Calculated properties

Crystal & Symmetry & Case & Theory & Remark & Result \\
\hline
Fe$_6$PtPdNi$_2$ & P4mm & (110) facet, 7.5 Å thick film & hybrid DFT (HSE06) & - & calculated E$_g$ 0.0 eV \\
In$_4$AlP$_4$As & I$\bar{4}$m2 & aluminum-site silicon ($\mathrm{Si_{Al}}$), 1 out of 5 & hybrid DFT (HSE06) & doubtful & substitutional energy 2.5 eV \\
SbGaTe$_3$ & P$\bar{1}$ & neutral gallium-on-tellurium antisite defect ($\mathrm{Ga_{Te}}$) (site 3 of 3), 30 atoms per supercell, pure elements as reference & DFT (LDA) & doubtful: it includes the strain energy of another functional's geometry & defect formation enthalpy ΔH$_f$ 0.8 eV \\
Rh$_2$In$_3$ & P$\bar{3}$m1 & (0001) facet, 10.9 Å thick film & DFT (r2SCAN) & - & electron work function 4.4 eV \\
K$_2$TiWN$_4$ & I$\bar{4}$ & neutral titanium-on-tungsten antisite defect ($\mathrm{Ti_{W}}$), 40 atoms per supercell, pure elements as reference & hybrid DFT (HSE06) & doubtful: it includes the strain energy of another functional's geometry & defect formation enthalpy ΔH$_f$ 2.3 eV \\
PdPb$_2$ & - & film, in (100) orientation,, ~14 Å thick, outermost Pb replaced by Sn & DFT (LDA) & - & electron work function 4.5 eV \\
SrBiO$_3$ & R3 & - & DFT (r2SCAN) & - & cell length a 6.012 angstrom; unit cell dimension c 15.83 angstrom \\
SnAs & P6$_3$/mmc & (10$\bar{1}$0) facet, 6.9 Å thick film & DFT (r2SCAN) & - & γ$_{surf}$ 0.5 J m-2 \\
Ca$_2$AgIn$_8$ & P4/mmm & neutral interstitial indium ($\mathrm{In_{i}}$), 44-site supercell & DFT (PBEsol) & - & DOS within ~0.4 eV of E$_F$ 0.406 states/eV per atom \\
CdBiSb & P3m1 & (11-20) surface, 10.6 Å film & DFT (r2SCAN) & doubtful & DOS within ~0.2 eV of E$_F$ 0.368 states/eV per atom \\
Lu$_2$ZrO$_5$ & Cmcm & (110) facet, 7.6 Å thick film & hybrid DFT (HSE06) & - & E$_{vac}$ − E$_{CBM}$ 1.5 eV \\
Au12AgIn3 & Amm2 & - & DFT (r2SCAN) & - & cell length a 5.769 angstrom; b lattice parameter 9.694 angstrom; unit cell dimension c 10.38 angstrom \\
Sc$_4$Ni$_4$GaSi$_3$ & P2/m & - & MS-B86bl & doubtful: it includes the strain energy of another functional's geometry & formation enthalpy -0.7 eV per atom \\
La2Ir2Pt4Zn & C2/m & - & DFT (LDA) & - & calculated E$_g$ 0.0 eV \\
Mg$_2$Cd$_3$SSe$_4$ & R3m & - & hybrid DFT (HSE06) & - & formation enthalpy -1.0 eV per atom \\
NiSi2 & Fm-3m & - & MACE-MPA-0 (machine-learned potential) & - & Hill shear modulus 49.87 GPa; isotropic Young's modulus in the Voigt–Reuss–Hill (VRH) scheme 135.8 GPa; elastic stiffness c11 219.7 GPa; elastic stiffness c12 135.8 GPa; elastic stiffness c44 56.01 GPa; Poisson's ratio (Hill) 0.362 \\